Simulation summary

According to rigid-ion Morse (force field), ordered Sn0.25Ge0.75O2 [#65] (-1.5% [001] uniaxial strain) has a ΔE vs. the undeformed cell of 3.176 meV/atom and a uniaxial stress (+ tensile, − compressive) of -6.852 GPa. At the MACE-MPA-0 (machine-learned potential) level, LiMn2S4 [#227] shows a cell volume per atom of 17.5 Å³/atom.